With MACE-MPA-0 (machine-learned potential), we obtain for ZrSnS4 in P-4m2 a formation energy from the elements of -0.73 eV/atom.

Calculations on In3GaTe4 in I-42m with PBEsol yield a formation energy from the elements of -0.29 eV/atom.

With r2SCAN, we obtain for PtIrGeSi in Pm (remark: doubtful: it includes the strain energy of another functional's geometry) a formation energy from the elements of -0.61 eV/atom.

With PBE, we obtain for triclinic ScNb2VB4 in P1, #1 (P1 ordering, 59% unlike pairs) a formation energy from the elements of -0.68 eV/atom.